First-principles data

## rock-salt MgO with 1 Sc and 1 Li on Mg sites in a 16-formula-unit supercell, most favorable arrangement found, cell and ions relaxed, space group I4/mmm, referred to pseudo-cubic axes a ≤ b ≤ c
PBEsol on r2SCAN+rVV10 geometries results
remark: not checked against measurements
mean Born effective charge of Mg along a: 1.98 e
mean Born effective charge of Mg along b: 1.98 e
mean Born effective charge of Mg along c: 1.97 e
mean Born effective charge of Li along a: 1.08 e
mean Born effective charge of Li along b: 1.08 e
mean Born effective charge of Li along c: 1.22 e

## rocksalt MgO with 2 substitutional Sc_Mg and 1 V_Mg per 16 f.u., lowest arrangement found, stress-free, space group Fmm2, pseudocubic axes a ≤ b ≤ c
PBEsol on r2SCAN+rVV10 geometries results
remark: not checked against measurements
mean Born effective charge of Mg along a: 2.00 e
mean Born effective charge of Mg along b: 2.00 e
mean Born effective charge of Mg along c: 2.00 e
mean Born effective charge of Sc along a: 3.50 e
mean Born effective charge of Sc along b: 3.50 e
mean Born effective charge of Sc along c: 3.48 e